| Compound | Case | Method | Remark | Mean sulfur-titanium bond length to the surface [Å] | Mean Bader charge summed over the atoms of a molecule's largest adsorbed fragment [e] | Δμ_z of the cell relative to the uninhibited surface, with z along the outward normal and positive meaning positive end outward [e Å] |
|---|---|---|---|---|---|---|
| clean TiN(100) | full inhibitor layer of butanethiol (bound by BuSH → C4H9S* + ½ H2), 1.78 nm² supercell, coverage of 5.6 molecules/nm² | r2SCAN+rVV10 | its electronic state is in doubt | 2.59 | -0.51 | -0.95 |